Crystal	System	Theory	Remark	Log10 of an upper bound on the total one-step unimolecular decomposition rate in s⁻¹ (200 °C)	Log10 of an upper bound on the total one-step unimolecular decomposition rate in s⁻¹ (300 °C)
gaseous CoH(PF3)4	10 Pa in 100 Pa of N2	unimolecular rate theory on CCSD(T)//PBE0-D3(BJ)	the same calculation in ωB97M-V missed its lab check on main-group rates	-2.4	1.6